DFT results

crystal & symmetry & system & measured & theory & result \\
\hline
ordered ZnYCuAs1.5P0.5 & Cm, #8 & - & - & r²SCANh+SOC & calculated E_g (direct) 0.549 eV \\
wolframite-type GaTaO4 & - & (001) biaxial strain, ε = +2.4% & - & TASK & calculated E_g (direct) 4.901 eV \\
CaAl2Si2O8 & P-3, #147 & - & - & HSE06 & calculated E_g (direct) 6.876 eV \\
spinel Si3N4 & - & uniaxial [111] strain of +4.5% & unstrained Si3N4 (c (cubic), Fd-3m): band gap = 4.8 eV & HSE06 & calculated E_g (direct) 4.325 eV \\
KBrF2 & R-3m, #166 & - & - & AM05 & calculated E_g (direct) 2.763 eV \\
ordered CdS0.25Se0.75 & R3m, #160 & (0001) biaxial strain, ε = -1% & - & HISS & calculated E_g (direct) 1.942 eV; E_strain 1.693 meV/atom; average of the two in-plane principal stresses (tension taken as positive) -0.988 GPa \\
YScAlN3 & P3m1, #156 & uniaxial [1-100] strain of +1.6% & - & LC-ωPBE & calculated E_g (direct) 7.693 eV \\
Al6PAs5 & C222, #21 & +1.5% biaxial strain in (001), no Poisson relaxation & - & HSE06 & calculated E_g (direct) 2.073 eV \\